Computed values

## ordered Cs$_{0.25}$K$_{0.75}$Br [#229]
r2SCAN results
remark: doubtful: it includes the strain energy of another functional's geometry
enthalpy of mixing ΔH$_{mix}$ from the Pm$\bar{3}$m end members KBr and CsBr: 27.40 meV per atom